Computed values

When SrB$_2$O$_3$F$_2$ in P321 is calculated with G0W0 with the Bethe-Salpeter equation (from r2SCAN) (remark: estimated for the indirect exciton, with the direct one at 9.90 eV), the calculated optical band gap (G0W0-BSE) is 9.70 eV.
When C$_6$ON$_4$Se$_4$ in Cm is calculated with G0W0 with the Bethe-Salpeter equation (from r2SCAN) (remark: estimated for the indirect exciton, with the direct one at 1.34 eV), the calculated optical band gap (G0W0-BSE) is 1.24 eV.
We ran G0W0 with the Bethe-Salpeter equation (from r2SCAN) on MgBO$_2$F in P2$_1$/c (remark: estimated for the indirect exciton, with the direct one at 10.04 eV) and found that its calculated optical band gap (G0W0-BSE) is 9.81 eV.
We ran G0W0 with the Wannier-Mott model (from r2SCAN) on C6H2O2N4Se9S2 in C2 (remark: with the binding by the Wannier-Mott model) and found that its calculated optical band gap (G0W0-BSE) is 2.17 eV and its lowest G₀W₀-BSE excitation energy at Q = 0 is 2.27 eV.